First-principles data

a-InGaZnO4, O atom (neighbours Zn at 1.94 Å (which has 5 O), Zn at 1.95 Å (4 O), In at 2.08 Å (4 O); 3.11 Å from the defect) at an O vacancy holding one H (charge 0; as H on metal; the missing O was bonded to 1 In, 1 Ga and 1 Zn; nearest metals Ga at 1.8 Å, In at 2.0 Å, Zn at 2.5 Å, Zn at 2.8 Å and Ga at 3.6 Å) by r2SCAN (remark: a learned potential made the glass; it may ionize in a larger cell; this form is never the stable one in HSE06) → l = 0 component of the spin population in the atom's PAW augmentation sphere 0.007 electrons, spin-up minus spin-down p occupancy of the atom's PAW sphere 0.088 electrons